Simulation summary

| formula | symmetry | case | theory | workfunction [eV] |
|---|---|---|---|---|
| Zr5Al4 (0001) | P63/mcm | terminated by a half layer of Zr2Al over Zr3Al3 | r2SCAN | 3.5 |
| Sc6IrSb2 | P-62m | (0001) surface, ending in Sc3Sb2 over Sc3Ir | r2SCAN | 3.5 |
| Ba3AlO | Pm-3m | (111) surface, ending in half a plane of O over Ba3Al | r²SCAN+rVV10 | 2.7 |
| CsCl-type HoAu (111) | - | terminated by Ho over Au | r2SCAN | 2.6 |